formula & case & method & remark & product-state length of the newly formed Si–O bond [angstrom] \\
\hline
methylated a-SiO$_2$ representing SiOCH, with surface densities of 2.8 nm⁻² for Si-CH$_3$ and 1.4 nm⁻² for OH & reaction OH* + iPrOH → OiPr* + H2O (iPrOH = isopropanol), 1.45 nm² cell & r²SCAN+rVV10 & one patch of a glass that a learned potential made; the slab may have a lower form & 1.61 \\